DFT results

When CsTlO2 in R-3m, No. 166 is calculated with DFT (PBEsol), the atomic volume is 18 Å^3/atom.
When Ti2NiPd in P4mm, No. 99 is calculated with PET-OMat-S (machine-learned potential), the atomic volume is 15 Å^3/atom.
When MgScNS in P4/mmm is calculated with DFT (PBEsol), the atomic volume is 14 Å^3/atom.
We ran r2SCAN+rVV10 on YCuMnGe2 in I-4m2, No. 119 (-0.75% [110] uniaxial strain) and found that its atomic volume is 17 Å^3/atom.
We ran PET-OMat-S (machine-learned potential) on Sr2CoIrIn4 in Amm2 and found that its atomic volume is 24 Å^3/atom.
When TiZn2Sb in P4/mmm is calculated with DFT (LDA), the atomic volume is 16 Å^3/atom.
When ordered Mg0.5Cd0.5S in R3m, No. 160 (+1.5% isotropic strain within the (0001) plane) is calculated with mBEEF, the atomic volume is 25 Å^3/atom.
We ran MACE-MPA-0 (machine-learned potential) on Ti2V2Ir in I4/mmm, No. 139 and found that its atomic volume is 15 Å^3/atom.